First-principles data

Compound  System  Functional  Remark  ¹⁷O quadrupolar coupling constant C_Q [MHz]  Electric-field-gradient (EFG) asymmetry η
InGaZnO₄ with an amorphous structure  O atom (neighbours Ga at 1.84 Å (which has 4 O), Ga at 1.88 Å (4 O), In at 2.29 Å (6 O), Zn at 2.39 Å (5 O); 3.27 Å from the defect) at interstitial H (charge -1; as H on metal; nearest metals Ga at 1.5 Å, Zn at 2.3 Å, Ga at 2.5 Å, Ga at 2.9 Å and Zn at 3.0 Å)  LAK on r2SCAN geometries  such values missed their lab check; a learned potential made the glass; the structure isn't a minimum in HSE06; usually not the lowest form at this charge; the sign means little, as η is near 1  -3.36  0.89